Task: estimate the r²SCAN+D3(BJ) result for C4H8N10O8 (P-1) (at 6 GPa) (remark: doubtful).
Answer: effective mass of electrons 3.73 m_0

Q: What does DFT-r2SCAN give for Ag2ZnSiS4 (Pc) (+3% uniaxial strain along [010])?
A: The effective mass of electrons is 0.22 m_0.

Task: estimate the DFT-PBEsol result for Cd2GeO4 (I4/mmm, #139).
Answer: effective mass of electrons 0.15 m_0
In the lab, Cd2GeO4 (amorphous) shows an electron mass of 0.33 m_e.

Task: estimate the rev-vdW-DF2 result for ZrTeSe4 (C2/m, #12).
Answer: effective mass of electrons 0.12 m_0

Q: What does DFT (LDA) give for ordered Ga0.625Al0.375Se0.625S0.375 (P3m1, #156) (at p = 6 GPa)?
A: The effective mass of electrons is 0.43 m_0.

Task: estimate the AK13 result for Cs2Pb2STe2 (C2/m) (remark: doubtful).
Answer: effective mass of electrons 1.79 m_0

Q: What does r²SCAN+SOC give for NiPtO4 (P-3m1, #164) (uniaxially strained by -3% along [0001])?
A: The effective mass of electrons is 1.22 m_0.

Task: estimate the DFT (LDA) result for Cu4TeSeS6 (P1).
Answer: effective mass of electrons 0.62 m_0